Computed values

crystal  system  functional  remark  adsorbate-induced VL shift vs. the surface before adsorption [eV]
α-cristobalite SiO$_{2}$ (101) with silanol number α$_{OH}$ = 4.9 nm⁻² (single silanols)  intact adsorbed HfCl4, adsorption density 0.61 nm⁻²  r2SCAN on r2SCAN+rVV10 geometries  -  0.38
β-Si3N4(0001) with 6.0 NH2 and 6.0 NH per nm²  adsorbed product of the step N-Hf(C5H5)(NMe2)2* + NH3 → N-Hf(C5H5)(NH2)(NMe2)* + HNMe2 (earlier: HfCp(NMe2)3 binds at N-H and loses NMe2 as HNMe2), coverage 0.67 per nm²  r2SCAN on r2SCAN+rVV10 geometries  the product may have lower forms  0.21
H–Si(100)(2×1) with one Si–H bond per dimer atom  intact adsorbed AlCl3, adsorption density 0.85 nm⁻²  r2SCAN on r2SCAN+rVV10 geometries  -  0.67
amorphous Al2O3 with 7.2 F per nm²  reacted MoF6 (turned into F6MoO (with O from the slab, on Al)), coverage 0.90 per nm²  r2SCAN on r2SCAN+rVV10 geometries  one small patch, and a learned potential made the glass; the surface is metastable, as it has a lower form; other products may be lower  0.16
bare a-InGaZnO$_{4}$  reacted Cl2 (split into Cl (on Zn) and Cl (on O and Zn)), adsorption density 0.86 nm⁻²  r2SCAN on r2SCAN+rVV10 geometries  one small patch, and a learned potential made the glass; other products may be lower  0.24
(0001)-oriented wurtzite-phase ZnO, surface-hydroxylated to 5.6 bridging OH groups/nm²  adsorbed product of the step OH* + CF3COOH → O2CCF3* + H2O, adsorption density 0.92 nm⁻²  r2SCAN on r2SCAN+rVV10 geometries  the slab has an unscreened polarization field; the product may have lower forms  1.07
bare anatase-phase TiO$_{2}$ (101) substrate  adsorbed product of the step SiMe3(NMe2) → SiMe3* + NMe2*, adsorption density 0.86 nm⁻²  r2SCAN on r2SCAN+rVV10 geometries  the product may have lower forms  -0.87
hexagonal La$_{2}$O$_{3}$(0001) hydroxylated to 10.0 OH groups/nm²  adsorbed product of the step O-H* + Hf(NMe2)4 → O-Hf(NMe2)3* + HNMe2, adsorption density 0.83 nm⁻²  r2SCAN on r2SCAN+rVV10 geometries  one of several forms of this termination; the surface is metastable, as it has a lower form; the product may have lower forms  0.88
hydroxylated monoclinic HfO2(-111), with 2.3 terminal OH and 2.3 bridging OH per nm²  adsorbed product of the step O-H* + O-HfBr3* → (O)2HfBr2* + HBr (earlier: HfBr4 binds at O-H and loses Br as HBr), coverage 0.76 per nm²  r2SCAN on r2SCAN+rVV10 geometries  the product may have lower forms  0.88
hydroxylated bixbyite Y2O3(111), with 3.1 bridging OH per nm²  adsorbed product of the step OH* + EtSH → SEt* + H2O, coverage 0.52 per nm²  r2SCAN on r2SCAN+rVV10 geometries  the product may have lower forms  0.09
NH$_{2}$/NH$_{3}$-terminated AlN(0001) (3:1, one adsorbate on each top Al atom)  intact adsorbed AlMe3, adsorption density 1.00 nm⁻²  r2SCAN on r2SCAN+rVV10 geometries  the slab has an unscreened polarization field  1.15
fluorinated MgO(111), with 13.1 bridging F per nm²  intact adsorbed AlCl3, coverage 1.09 per nm²  r2SCAN on r2SCAN+rVV10 geometries  -  1.16
unpassivated germanium (100) in the p(2×2) tilted-dimer structure  reacted N2O (split into N2 (with no bond to the surface) and O (on Ge)), adsorption density 0.78 nm⁻²  r2SCAN on r2SCAN+rVV10 geometries  other products may be lower  0.00